First-principles data

HSEsol run on tetragonal MnPt [P4/mmm, No. 123], substitutional vanadium impurity at the Pt site, site fraction 1/16 finished: density of states within about 0.4 eV of the Fermi level = 0.297 states/eV per atom, spin polarisation near the Fermi level = 5.07 %, net spin moment of the cell = 3.211 μB, largest spin moment on one atom = 4.235 μB